Q: What does r2SCAN+rVV10 give for monoclinic Na₂OsBr₆ [P2₁/c]?
A: The EFG V_zz (Os) is 34.2 ×10²¹ V/m² and the asymmetry parameter η of the Os EFG tensor is 0.16.

Q: What does DFT-r2SCAN give for tetragonal Mg₂AuGe [P4/mmm]?
A: The EFG V_zz (Au) is 8.51 ×10²¹ V/m² and the asymmetry parameter η of the Au EFG tensor is 0.00.

Q: What does DFT-r2SCAN give for hexagonal TbPt₂In [P6₃/mmc]?
A: The EFG V_zz (Pt) is -14.5 ×10²¹ V/m² and the asymmetry parameter η of the Pt EFG tensor is 0.00.

Task: estimate the DFT-r2SCAN result for Hf2Ir [Fd-3m].
Answer: EFG V_zz (Ir) 27.8 ×10²¹ V/m², asymmetry parameter η of the Ir EFG tensor 0.00, modulus of the iridium nuclear quadrupole coupling e²Qq/h 549 MHz and highest NQR transition frequency for Ir 274 MHz

Task: estimate the DFT-r2SCAN result for trigonal Ba₃Y₂OsO₉ [P3̄m1].
Answer: EFG V_zz (Os) -2.03 ×10²¹ V/m², asymmetry parameter η of the Os EFG tensor 0.00, modulus of the osmium nuclear quadrupole coupling e²Qq/h 42.2 MHz and highest NQR transition frequency for Os 21.1 MHz

Q: What does DFT-r2SCAN give for tetragonal MnNiIr₂ [I4/mmm]?
A: The EFG V_zz (Ir) is 8.13 ×10²¹ V/m², the asymmetry parameter η of the Ir EFG tensor is 0.00, the modulus of the iridium nuclear quadrupole coupling e²Qq/h is 160 MHz and the highest NQR transition frequency for Ir is 80.2 MHz.

Task: estimate the r2SCAN+rVV10 result for CeIrI [P-3m1].
Answer: EFG V_zz (Ir) 13.2 ×10²¹ V/m², asymmetry parameter η of the Ir EFG tensor 0.00, modulus of the iridium nuclear quadrupole coupling e²Qq/h 261 MHz, highest NQR transition frequency for Ir 131 MHz and EFG V_zz (I) 2.76 ×10²¹ V/m²

Task: estimate the DFT-r2SCAN result for tetragonal Cu₂AgAu [P4/mmm].
Answer: EFG V_zz (Au) 1.54 ×10²¹ V/m², asymmetry parameter η of the Au EFG tensor 0.00, modulus of the gold nuclear quadrupole coupling e²Qq/h 20.4 MHz and highest NQR transition frequency for Au 10.2 MHz

Q: What does DFT-r2SCAN give for trigonal Y₂CuAuGe₂ [P3m1]?
A: The EFG V_zz (Au) is 28.9 ×10²¹ V/m² and the asymmetry parameter η of the Au EFG tensor is 0.00.

Task: estimate the DFT-r2SCAN result for tetragonal Ir₂CuB₂ [I4/mmm].
Answer: EFG V_zz (Ir) -0.32 ×10²¹ V/m², asymmetry parameter η of the Ir EFG tensor 0.00, modulus of the iridium nuclear quadrupole coupling e²Qq/h 6.25 MHz and highest NQR transition frequency for Ir 3.13 MHz

Task: estimate the DFT-r2SCAN result for Li4Y3PaSe8 [R-3m].
Answer: EFG V_zz (Y) -0.71 ×10²¹ V/m² and asymmetry parameter η of the Y EFG tensor 0.76

Task: estimate the r2SCAN+rVV10 result for monoclinic Y₆AuTe₅ [C2/m].
Answer: EFG V_zz (Au) 4.77 ×10²¹ V/m², asymmetry parameter η of the Au EFG tensor 0.67, modulus of the gold nuclear quadrupole coupling e²Qq/h 63.1 MHz and highest NQR transition frequency for Au 33.8 MHz